Computed values

[DFT-r2SCAN] orthorhombic Y2NiRhAl4 (Amm2, no. 38): Al 3p electron count per atom (filled states) = 2.2, barycentre of the filled part of the Al 3p band referenced to the Fermi energy = -2.84 eV
[r2SCAN+U] monoclinic LaVF5 (C2/c, no. 15): La 5d electron count per atom (filled states) = 0.9, VBM-referenced center of mass of the occupied La 5d partial DOS = -7.04 eV, La 4f electron count per atom (filled states) = 0.2, VBM-referenced center of mass of the occupied La 4f partial DOS = -6.26 eV, V 3d electron count per atom (filled states) = 3.4, VBM-referenced center of mass of the occupied V 3d partial DOS = -0.96 eV
[DFT-r2SCAN] tetragonal La3Ru2Au (P4/mmm, no. 123): Au 5d electron count per atom (filled states) = 9.6, barycentre of the filled part of the Au 5d band referenced to the Fermi energy = -4.87 eV
[DFT-r2SCAN] TiCr3Ga2C2 (P3m1): Ga 4p electron count per atom (filled states) = 2.2, barycentre of the filled part of the Ga 4p band referenced to the Fermi energy = -3.21 eV, C 2p electron count per atom (filled states) = 3.3, barycentre of the filled part of the C 2p band referenced to the Fermi energy = -4.40 eV
[r2SCAN+U] rhombohedral Tl2Nb6VCl18 (R-3, no. 148): Tl 6s electron count per atom (filled states) = 2.0, VBM-referenced center of mass of the occupied Tl 6s partial DOS = -5.26 eV, Tl 6p electron count per atom (filled states) = 0.6, Nb 4d electron count per atom (filled states) = 3.7, VBM-referenced center of mass of the occupied Nb 4d partial DOS = -3.20 eV, V 3d electron count per atom (filled states) = 3.5
[DFT-r2SCAN] orthorhombic PdPtSi (Pnma, no. 62): Pd 4d electron count per atom (filled states) = 9.3, barycentre of the filled part of the Pd 4d band referenced to the Fermi energy = -3.39 eV, Pt 5d electron count per atom (filled states) = 9.0, barycentre of the filled part of the Pt 5d band referenced to the Fermi energy = -4.52 eV, Si 3p electron count per atom (filled states) = 2.8, barycentre of the filled part of the Si 3p band referenced to the Fermi energy = -5.08 eV
[r2SCAN+rVV10] tetragonal Ca2Sc2Bi2P (I4/mmm, no. 139): Sc 3d electron count per atom (filled states) = 1.9, barycentre of the filled part of the Sc 3d band referenced to the Fermi energy = -2.81 eV, Bi 6s electron count per atom (filled states) = 1.8, barycentre of the filled part of the Bi 6s band referenced to the Fermi energy = -11.35 eV, Bi 6p electron count per atom (filled states) = 4.5, barycentre of the filled part of the Bi 6p band referenced to the Fermi energy = -2.85 eV
[DFT-r2SCAN] Zr6AgZn5 (Immm): Zr 4d electron count per atom (filled states) = 3.5, barycentre of the filled part of the Zr 4d band referenced to the Fermi energy = -1.56 eV, Ag 4d electron count per atom (filled states) = 9.7, barycentre of the filled part of the Ag 4d band referenced to the Fermi energy = -5.23 eV, Zn 3d electron count per atom (filled states) = 9.9, barycentre of the filled part of the Zn 3d band referenced to the Fermi energy = -7.17 eV
[r2SCAN+U] Tl2ZnVF6 (Fm-3m): V 3d electron count per atom (filled states) = 3.4, VBM-referenced center of mass of the occupied V 3d partial DOS = -0.65 eV, F 2p electron count per atom (filled states) = 5.7, VBM-referenced center of mass of the occupied F 2p partial DOS = -5.84 eV
[DFT-r2SCAN] monoclinic Ba16Re6O37 (C2/m, no. 12): Ba 5p electron count per atom (filled states) = 5.9, VBM-referenced center of mass of the occupied Ba 5p partial DOS = -11.14 eV, Re 5d electron count per atom (filled states) = 3.8, VBM-referenced center of mass of the occupied Re 5d partial DOS = -5.13 eV, O 2p electron count per atom (filled states) = 5.1, VBM-referenced center of mass of the occupied O 2p partial DOS = -2.40 eV
[r2SCAN+rVV10] orthorhombic BaAu2As4 (Fddd, no. 70): Ba 5p electron count per atom (filled states) = 6.0, VBM-referenced center of mass of the occupied Ba 5p partial DOS = -14.10 eV, Au 5d electron count per atom (filled states) = 9.7, VBM-referenced center of mass of the occupied Au 5d partial DOS = -4.50 eV, As 4s electron count per atom (filled states) = 1.7, VBM-referenced center of mass of the occupied As 4s partial DOS = -10.82 eV
[DFT-r2SCAN] TiPdGe (Pnma): Ge 4p electron count per atom (filled states) = 3.2, barycentre of the filled part of the Ge 4p band referenced to the Fermi energy = -3.50 eV